{"compound": "GaSrB₂O₆", "space_group": "R3̄", "method": "DFT-PBEsol", "mean atomic volume [A^3/atom]": 11}
{"compound": "Ca2Cu", "space_group": "I4/mmm", "method": "SevenNet-0 (machine-learned potential)", "mean atomic volume [A^3/atom]": 28}
{"compound": "Al₃Cd₅", "space_group": "P4/mmm", "method": "MS-B86bl", "mean atomic volume [A^3/atom]": 20}
{"compound": "PdGeSi", "space_group": "I4mm", "method": "DFT-HSE06", "mean atomic volume [A^3/atom]": 16}